DFT results

Calculations on VTaHf2Li4 in Pmm2 (superlattice period 1 + 1) with GGA-PBEsol yield a mean interatomic distance between vanadium and its 12 nearest neighbouring atoms of 2.912 Å.